First-principles data

Q: What does r2SCAN+rVV10 give for α-cristobalite SiO2(101) with 4.9 F per nm², after adsorbing 3.7 HF per nm² (1.63 nm² cell) (remark: a rebuilt layer, which a real surface needn't reach; from a provisional projection)?
A: The mean ICOHP in the starting surface of the silicon–oxygen back bonds that remain intact, surface Si subsequently bonded to 1 added F is -9.08 eV and the mean ICOHP of the intact Si–O back bonds after modification, for surface Si bonded to 1 added F is -9.24 eV.

Task: estimate the r2SCAN+rVV10 result for OH-terminated a-InGaZnO4 (rearranged) after substitution of Cl for 3.4 OH per nm² (1.16 nm² cell) (remark: a rebuilt layer, which a real surface needn't reach; from a provisional projection; one patch of a glass that a learned potential made).
Answer: mean ICOHP in the starting surface of the indium–oxygen back bonds that remain intact, surface In subsequently bonded to 1 added Cl -3.31 eV and mean ICOHP of the intact In–O back bonds after modification, for surface In bonded to 1 added Cl -3.67 eV